Calculated properties

Crystal & System & Method & Principal ¹³C hyperfine coupling constant of smallest magnitude [MHz] & Intermediate-magnitude principal value of the ¹³C hyperfine tensor [MHz] & Largest-magnitude principal component of the carbon-13 HFC tensor [MHz] & Core spin-polarisation contribution to the ¹³C Fermi contact term [MHz] \\
\hline
4H-carborundum & Cd_Si center, 4H polytype, charge 0, spin 1, on the hexagonal site of Si, about Cs symmetry, nucleus: C with 3 Si at 1.84 to 1.86 Å and 1 Cd at 2.20 Å, with the most spin, mean of 3 alike & DFT-HSE06 & -0.38 & -2.53 & 55.7 & -23.2 \\
cubic diamond (carbon) & Ga_C center, charge 0, spin 1/2, about C3v symmetry, nucleus: C with 3 C at 1.50 to 1.52 Å and 1 Ga at 1.78 Å, 2.92 Å from the atom with the most spin, mean of 3 alike & DFT-HSE06 & -2.61 & -2.84 & 11.9 & -5.18 \\